First-principles data

Within DFT (LDA), AlNbTiC (P-3m1, No. 164) is found to have a V/N of 13.8 Å3/atom.

Within r2SCAN+rVV10, rhombohedral graphite (C) (R-3m, No. 166) (at a pressure of 4 GPa) is found to have a volumetric strain of -6.896 %.

Within OFR2, MgCr4 (I4/m, No. 87) is found to have a DOS within ~0.2 eV of EF of 0.831 states/eV per atom.

W2B (I4/mcm, No. 140) ([001] axis strained by -2.25%, remaining dimensions unchanged) was studied in MS-PBEl, where its DOS within ~0.2 eV of EF equals 0.571 states/eV per atom.

AlPt2Cd (P4/mmm, No. 123) was studied in DFT-PBEsol, where its formation enthalpy equals -0.74 eV/atom.

Within HSEsol, NiW3Al2 (C2, No. 5) (at a pressure of 8 GPa) is found to have a calculated band gap of 0.00 eV.

Ga5Al3Se5S3 (P3m1) (at 4.5 GPa) was studied in rev-vdW-DF2, where its V/N equals 21.4 Å3/atom.

AlB4N5 (I-4m2, No. 119) ((100) biaxial strain, ε = -1.5%) was studied in DFT (LDA), where its hole effective mass (harmonic mean over directions) equals 0.964 m_e.

Within DFT-r2SCAN, Zr4CdC3 (P63/mmc) is found to have a theoretical density of 6.754 g/cm3, an average nearest-neighbor distance ⟨dNN⟩ of 2.402 Å, a cell parameter a of 3.349 Å, a length of lattice vector c of 25.99 Å and a mean radius of the first coordination shell around the zirconium site of 2.340 Å.

Ta2AgO6 (P-1) was studied in DFT-PBEsol, where its formation enthalpy equals -2.23 eV/atom.

Within DFT-PBEsol, Rb3TaTe4 (I-43m) is found to have an electron effective mass m* of 0.77 m_e.

A freestanding sheet of MoWO6 was studied in DFT-HSE06, where its calculated Eg^dir equals 3.509 eV.

Within DFT-r2SCAN, LaKAs (Imm2, No. 44) is found to have a maximum distance from As to its first-shell neighbors of 3.504 Å.

Sc4SbTe4 (I4/m, No. 87) was studied in DFT-r2SCAN, where its DOS within ~0.2 eV of EF equals 0.361 states/eV per atom.

Within CHGNet 0.3.0 (machine-learned potential), V3TiC3 (R3m, No. 160) ((0001) biaxial strain, ε = -1.5%) is found to have a V/N of 10.1 Å3/atom.

Within DFT-r2SCAN, Sr2Cu2Al (R-3m) (+2.4% biaxial strain in the (0001) plane) is found to have a V/N of 30.7 Å3/atom.